Simulation summary

- Tm<sub>2</sub>S<sub>3</sub> (P2<sub>1</sub>/m), lead replacing thulium: the study of a defect (r2SCAN, against HSE06's band edges) defect's formation energy in mid-gap, under the growth that favours it 0.94 eV